According to r²SCAN, Pt_i migration in B4 ZnO (path: the lowest for long-range travel within one plane, charge 0) (remark: a rival form or path lies close; not checked against measurements) has a migration energy E_m at ΔV/V_0 = -1.5% (hydrostatic) of 1.294 eV, a migration energy E_m at ΔV/V_0 = +1.5% (hydrostatic) of 1.298 eV, an activation energy for migration under -2% biaxial strain in the (001) plane of 1.399 eV, an activation energy for migration under +2% biaxial strain in the (001) plane of 1.169 eV, a migration energy at -1% strain under uniaxial stress along [100], most favorable orientation of 1.347 eV and a migration energy at +1% strain under uniaxial stress along [100], most favorable orientation of 1.288 eV.